First-principles data

Calculations on SbF3 in Ama2 with HSE06+BSE yield an electron–hole binding energy of the lowest direct excitonic state of 1.065 eV, a lowest bright exciton energy of 4.851 eV and a refractive index at λ = 589 nm from the Bethe–Salpeter equation of 1.967. Experiment gives SbF3 (Ama2) a refractive index of 1.667 (at 589 nm, greatest principal value).